First-principles data

Formula, Space group, Functional, N(EF) including spin-orbit coupling [per eV per atom]
monoclinic CaPt3In6, P21/m, r2SCAN, 0.37
monoclinic Mg4RhAu, C2/m, r2SCAN, 0.30
monoclinic AuZn11In, C2/m, r2SCAN, 0.28
tetragonal Ba2Pt3CuSn4, P-4m2, r2SCAN, 0.48